Calculated properties

| Formula | Functional | Remark | Adsorption free energy in the harmonic approximation at 200 °C and 10 Pa [eV] | Adsorption free energy in the harmonic approximation at 300 °C and 10 Pa [eV] | Adsorption free energy in the harmonic approximation at 400 °C and 10 Pa [eV] |
|---|---|---|---|---|---|
| HI adsorbed on Ni/Si-terminated NiSi(111) | optB88-vdW//rev-vdW-DF2 | the same calculation in rev-vdW-DF2 missed its lab check on binding energies; some starts fell apart, so it may be short-lived | 0.63 | 0.84 | 1.04 |
| H2O2* on Cu(111) | rev-vdW-DF2 | this method missed its lab check on binding energies | 0.68 | 0.90 | 1.10 |
| IrCl3* on Ir(111) | r2SCAN+rVV10//rev-vdW-DF2 | the same calculation in rev-vdW-DF2 missed its lab check on binding energies | -3.51 | -3.21 | -2.92 |
| SiH2Cl2 adsorbed on the Si-terminated C54 TiSi2(111) surface | rev-vdW-DF2 | this method missed its lab check on binding energies; some starts fell apart, so it may be short-lived | 0.71 | 0.96 | 1.20 |
| SiF(CH3)3* on Ru(0001) | optB88-vdW//rev-vdW-DF2 | the same calculation in rev-vdW-DF2 missed its lab check on binding energies | 0.58 | 0.80 | 1.03 |
| Mo((CH3)3CN)2(N(CH3)2)2 adsorbed on Si-terminated tetragonal MoSi2(112) | optB88-vdW//rev-vdW-DF2 | the same calculation in rev-vdW-DF2 missed its lab check on binding energies | -1.32 | -0.93 | -0.55 |
| CHCCHCHCHO* on Mo(110) | optB88-vdW//rev-vdW-DF2 | the same calculation in rev-vdW-DF2 missed its lab check on binding energies | -4.40 | -4.06 | -3.73 |
| AlH3(N(CH3)3) adsorbate on Co(0001) | RPBE//rev-vdW-DF2 | the same calculation in rev-vdW-DF2 missed its lab check on binding energies | -0.39 | -0.13 | 0.13 |
| Al(C2H5)Br2 adsorbed on Al-terminated Al3Ta(110) | optB88-vdW//rev-vdW-DF2 | the same calculation in rev-vdW-DF2 missed its lab check on binding energies | -0.76 | -0.48 | -0.21 |
| CoI2* on Co/Si-terminated CoSi(100) | rev-vdW-DF2 | this method missed its lab check on binding energies | -3.07 | -2.78 | -2.50 |
| AlH2Cl* on Al-terminated Al3Ti(110) | rev-vdW-DF2 | this method missed its lab check on binding energies | -0.60 | -0.34 | -0.09 |
| Al(CH3)Cl2* on Al/Rh-terminated RhAl(110) | optB88-vdW//rev-vdW-DF2 | the same calculation in rev-vdW-DF2 missed its lab check on binding energies; some starts fell apart, so it may be short-lived | -0.52 | -0.26 | -0.01 |